| Compound | Space group | Case | Functional | Result |
|---|---|---|---|---|
| NbRuCu (110) surface | I4mm | 9.1 Å thick film | BEEF-vdW | density of states within about 0.2 eV of the Fermi level 0.751 states/eV per atom |
| IrPt2 (10-10) surface | P-3m1 | 21.5 Å thick film | vdW-DF-cx | density of states within about 0.2 eV of the Fermi level 1.502 states/eV per atom |
| FeAuSb4 (010) surface | P21/c | 9.6 Å thick film | r²SCAN | density of states within about 0.2 eV of the Fermi level 0.348 states/eV per atom |
| IrGaAl4 (010) surface | I41/amd | 6.3 Å thick film | HSE06 | density of states within about 0.2 eV of the Fermi level 0.393 states/eV per atom |
| RhCoPt2 (11-20) surface | R-3m | 9.4 Å thick film | LDA | density of states within about 0.2 eV of the Fermi level 1.598 states/eV per atom; spin polarisation near the Fermi level -11.69 %; largest spin moment on one atom 1.979 μB |
| Pd6Au5In (001) surface | Immm | 12.5 Å thick film | GGA-PBEsol | density of states within about 0.2 eV of the Fermi level 0.498 states/eV per atom |
| UTcC2 | Pnma | (001) surface, 16.4 Å film | r2SCAN+D3(BJ) | density of states within about 0.2 eV of the Fermi level 1.254 states/eV per atom |
| Ca2Pd3Sb | P63/mmc | (10-10) surface, 4.8 Å film | GGA-PBEsol | density of states within about 0.2 eV of the Fermi level 0.633 states/eV per atom |